Computed values

Ba2NiRuSi2 [P-4m2] by r2SCAN+rVV10 => layer strain when freed 0.3 %, layer spacing in the crystal 9.97 Å, shortest contact between layers 4.98 Å
indium(III) telluride [R-3m] by r2SCAN+rVV10 => layer strain when freed -1.1 %, layer spacing in the crystal 9.82 Å, shortest contact between layers 3.82 Å
YBiSe3 [R3m] by r2SCAN+rVV10 => layer strain when freed 0.2 %, layer spacing in the crystal 9.68 Å, shortest contact between layers 3.76 Å
BaSrRh2Si2 [P4mm] by r2SCAN+rVV10 => layer strain when freed 0.0 %, layer spacing in the crystal 9.37 Å, shortest contact between layers 4.72 Å
yttrium oxybromide [P4/nmm] by r2SCAN+rVV10 => layer strain when freed -0.4 %, layer spacing in the crystal 8.22 Å, shortest contact between layers 3.83 Å
BaSrIrGe [R3m] by r2SCAN+rVV10 => layer strain when freed 1.5 %, layer spacing in the crystal 8.57 Å, shortest contact between layers 4.99 Å
Nb2IrS6 [C2/m] by r2SCAN+rVV10 => layer strain when freed 0.0 %, layer spacing in the crystal 6.05 Å, shortest contact between layers 3.53 Å
AgTa2S4 [P-3m1] by r2SCAN+rVV10 => layer strain when freed 0.0 %, layer spacing in the crystal 13.03 Å, shortest contact between layers 3.51 Å